rVV10 run on PdNb2S6 (space group C2/m), at 2 GPa finished: DOS within ~0.2 eV of EF = 0.173 states/eV per atom